PtS in P4₂/mmc, +3% uniaxial deformation along [001] by GW (G₀W₀@PBE) -> theoretical bandgap energy 0.88 eV; vs experimental value: PtS (tetragonal, B17, P42/mmc): band gap = 0.64 eV (polycrystal, thermal gap, p-type)
cubic BaF₂, P = 2 GPa by GW (G₀W₀@PBEsol) -> theoretical bandgap energy 9.88 eV; vs experimental value: BaF2 (Fm-3m) at ambient pressure: band gap = 10.5 eV